{"formula": "PbBeF4", "sg": "Pnma", "case": "(100) surface, ending in Pb over F", "xc": "r2SCAN+rVV10", "theoretical surface electronic gap [eV]": 4.82}